Calculated properties

According to RPBE + defect scattering theory, the carbon interstitial in cubic rhodium aluminide (RhAl) [Pm-3m] (remark: not checked against measurements) has a residual resistivity per atomic percent in the dilute limit of 34.4 μΩ cm per at.%.

According to PBEsol + defect scattering theory, cobalt incorporated on the aluminum sublattice in tetragonal zirconium trialuminide (Al3Zr) [I4/mmm] (4e sublattice of Al, Strukturbericht D0_23) (remark: not checked against measurements; the functionals differ widely) has a direction-averaged residual resistivity per atomic percent in the dilute limit of 41.9 μΩ cm per at.%.

At the RPBE + defect scattering theory level, an aluminum interstitial in tetragonal Ru2Al3 [I4/mmm] (remark: not checked against measurements; may not be converged with the cell's size; a host atom left its site as it relaxed) shows a direction-averaged residual resistivity per atomic percent in the dilute limit of 25.7 μΩ cm per at.%.

According to r²SCAN + defect scattering theory, rhenium incorporated on the silicon sublattice in cubic cobalt monosilicide (CoSi) [P2_13] (remark: not checked against measurements; only the initial slope, as a whole at.% may add far less; may not be converged with the cell's size) has a residual resistivity per atomic percent in the dilute limit of 539 μΩ cm per at.%.